Computed values

adsorbate-free Cu (111) facet, O atom (bonded to H and Si, and to Cu of the surface) of intact adsorbed SiMe3(OH), areal coverage of 1.14 per square nanometer by r2SCAN ΔSCF on r2SCAN+rVV10 geometries (remark: its lab check passed, but had no case like this) → O 1s core-level binding energy (CLBE, Fermi-level reference, aligned to one measured peak) 532.40 eV
(-111) face of monoclinic-phase ZrO₂ hydroxylated to 2.3 terminal and 2.3 bridging OH nm⁻² with 2.3 coadsorbed H₂O nm⁻², surface O atom (bonded to 3 Zr, and to Hf of the adsorbate; 1.7 Å below the adsorbate-free surface's top heavy atom) beside the adsorbed product of the step O-H* + Hf(NEtMe)4 → O-Hf(NEtMe)3* + HNEtMe, areal coverage of 0.75 per square nanometer by HSE06 ΔSCF on r2SCAN+rVV10 geometries (remark: its lab check passed, but had no case like this; the product may have lower forms) → BE(O 1s) relative to E_vac of the surface prior to adsorption (single-line experimental calibration) 534.53 eV, ΔEB(O 1s) relative to the substrate line 0.03 eV